Calculations on the 180° domain wall on (100) in tetragonal PbTi0.667Zr0.333O3 (one random arrangement of 180 sites) with r2SCAN+rVV10 (remark: not checked against measurements; the walls aren't all flat; the path didn't fully converge) yield an average barrier to domain-wall displacement by one step with the wall constrained to stay planar of 50 mJ/m².